Computed values

At the DFT-PBEsol level, Ca$_{2}$Mg$_{2}$SiGe [No. 74] shows a theoretical VBM–CBM gap of 0.00 eV.
According to DFT-PBEsol, the (101) surface of MnCo5 [P4/mmm] (7.1 Å film) (remark: doubtful) has a theoretical VBM–CBM gap of 0.00 eV.
According to DFT-HSE06, the beta-plumbic oxide(100) surface (10.0 Å thick) has a theoretical VBM–CBM gap of 1.16 eV. Measurements on bulk PbO2 (β, P42/mnm) find an optical gap of 1.7 eV.
According to DFT-PBEsol, SrCa$_{5}$Ir$_{2}$O$_{12}$ (strontium calcium iridium oxide) [No. 1] (remark: doubtful: the cells may be in different spin or electronic states, so their differences needn't come from the stated change) has a theoretical VBM–CBM gap of 0.44 eV.
At the DFT (LDA) level, a (010)-oriented surface of AgSn$_{2}$Se$_{3}$ (silver tin selenide) [No. 71] (5.7 Å thick) shows a theoretical VBM–CBM gap of 0.00 eV.
At the B3LYP level, Sc2TaNbO8 [Immm] shows a theoretical VBM–CBM gap of 4.09 eV.
At the DFT-HSE06 level, a (11-20)-oriented surface of AgAl2PtTi2 [P-6m2] (d_slab = 6.6 Å) shows a theoretical VBM–CBM gap of 0.00 eV.
According to DFT-HSE06, a (100)-oriented surface of ZrWSi (zirconium tungsten silicide) [No. 62] (10.4 Å thick) has a theoretical VBM–CBM gap of 0.00 eV.
At the rMS-RPBEl level, the intermetallic Hf$_{4}$ZrRh(110) surface [No. 123] (9.1 Å thick) shows a theoretical VBM–CBM gap of 0.00 eV.
At the HISS level, a (10$\bar{1}$0)-oriented surface of NbCoP (niobium cobalt phosphide) [No. 189] (5.2 Å thick) shows a theoretical VBM–CBM gap of 0.00 eV.
According to HSE12s, the ZrTaCSn(11$\bar{2}$0) surface [No. 164] (8.2 Å thick) has a theoretical VBM–CBM gap of 0.00 eV.
At the DFT-HSE06 level, the rubidium nickel tribromide(11$\bar{2}$0) surface [No. 194] (14.5 Å thick) (remark: not the ground state) shows a theoretical VBM–CBM gap of 3.18 eV.
According to HISS, SrRhGe3 [I4mm] has a theoretical VBM–CBM gap of 0.00 eV.
According to HISS, the Ni$_{3}$Sb$_{2}$As$_{2}$(010) surface [No. 14] (12.7 Å thick) has a theoretical VBM–CBM gap of 0.00 eV.
According to HISS, intermetallic RuNi$_{5}$ [No. 59] has a theoretical VBM–CBM gap of 0.00 eV.
At the HSE12 level, Ni2InTe [Pbcm] shows a theoretical VBM–CBM gap of 0.00 eV.